Calculated properties

At the HSE06 level, TaNb₂W₃ (Amm2) shows an enthalpy of formation of -0.07 eV/atom.
At the r2SCAN level, YScIn₂N₄ (I4̄m2) shows an enthalpy of formation of -0.99 eV/atom.
At the PET-OMat-S (machine-learned potential) level, K₂CrH₅ (P4/mmm) (remark: not the ground state) shows an enthalpy of formation of -0.14 eV/atom.
At the SevenNet-l3i5 (machine-learned potential) level, ZrIrAgAl (F-43m) shows an enthalpy of formation of -0.52 eV/atom.
At the PBEsol level, Ru₂NiAl₃ (Cmmm) shows an enthalpy of formation of -0.71 eV/atom.
At the r2SCAN level, Ca2RhPt3 (R-3m) shows an enthalpy of formation of -0.92 eV/atom.
According to rev-vdW-DF2, Sr₂HgO₃ (R3̄m) (remark: doubtful: it includes the strain energy of another functional's geometry) has an enthalpy of formation of -2.21 eV/atom.
At the BLYP level, RbBa₂TaO₅ (Immm) (remark: doubtful: it includes the strain energy of another functional's geometry) shows an enthalpy of formation of -2.81 eV/atom.
At the optPBE-vdW level, Sc₂AlSiGe (Imm2) shows an enthalpy of formation of -0.66 eV/atom.
According to LDA, chalcopyrite cadmium germanium phosphide (I4̄2d) has an enthalpy of formation of -0.10 eV/atom. When it is measured, the formation enthalpy is -97.2 kJ/mol.
At the PBEsol level, Cs₂KRbAg₂Sb₂ (Pm) shows an enthalpy of formation of -0.37 eV/atom.
At the r2SCAN level, CdCu₂SnTe₃Se (Cm) shows an enthalpy of formation of -0.31 eV/atom.
At the MACE-MPA-0 (machine-learned potential) level, HfZrSnC (P6₃mc) shows an enthalpy of formation of -0.83 eV/atom.
At the MACE-MPA-0 (machine-learned potential) level, K₂H₂Se (C2/c) shows an enthalpy of formation of -0.70 eV/atom.
According to LDA, TiPdB (P3̄m1) (remark: doubtful: it includes the strain energy of another functional's geometry) has an enthalpy of formation of -0.76 eV/atom.
At the PBEsol level, HfSiC2 (Cm) shows an enthalpy of formation of -0.06 eV/atom.
At the LDA level, Lu2InSn3O6 (C2/m) (remark: doubtful: it includes the strain energy of another functional's geometry) shows an enthalpy of formation of -2.33 eV/atom.
At the r2SCAN level, MgCd3S3Te (Pmn21) shows an enthalpy of formation of -0.93 eV/atom.
According to r2SCAN, CoNiCu (I4mm) has an enthalpy of formation of 0.07 eV/atom.
At the r2SCAN level, InGa2AlSb3As (P1) shows an enthalpy of formation of -0.28 eV/atom.
According to r2SCAN, MgScNi₄ (F4̄3m) has an enthalpy of formation of -0.39 eV/atom.
According to PET-OMat-S (machine-learned potential), ScNiSn (P63mc) has an enthalpy of formation of -0.63 eV/atom.
At the SevenNet-l3i5 (machine-learned potential) level, RbKTl₂Au₄Te₄ (C2/m) shows an enthalpy of formation of -0.48 eV/atom.
According to HSE06, CSi₃Ge₄ (R3m) (remark: doubtful: it includes the strain energy of another functional's geometry) has an enthalpy of formation of 0.35 eV/atom.
At the PBEsol level, Ba₂Rh₂Ga (R3̄m) shows an enthalpy of formation of -0.43 eV/atom.
According to HSE06, TaAgPtPd (I-4m2) has an enthalpy of formation of -0.31 eV/atom.
At the OFR2 level, VMoP₂ (Pmc2₁) (2 + 2 superlattice) (remark: doubtful: it includes the strain energy of another functional's geometry) shows an enthalpy of formation of -0.77 eV/atom.
According to rSCAN, Mo2Sn3Ge (Fmm2) (remark: doubtful: it includes the strain energy of another functional's geometry) has an enthalpy of formation of 0.08 eV/atom.
At the r2SCAN level, Y₂ScCu₃O₆ (C2/m) shows an enthalpy of formation of -2.59 eV/atom.
According to r2SCAN, MoNbAl2 (P4/mmm) has an enthalpy of formation of -0.23 eV/atom.
At the AM05 level, Co₄HfZrGe₄ (Cmmm) (remark: doubtful: it includes the strain energy of another functional's geometry) shows an enthalpy of formation of -0.49 eV/atom.
According to PBEsol, TiTa5C3 (R3) has an enthalpy of formation of -0.67 eV/atom.